Computed values

[GGA-PBEsol] C at the Σ3(111)[1-10] coherent twin boundary in fcc Rh, 1.33 solute atoms per nm² (remark: the same calculation in r2SCAN missed its lab check; the solute's site lies off the boundary plane): strongest-binding-site segregation energy, relative to the most stable site in bulk Rh (negative if bound) = 0.00 eV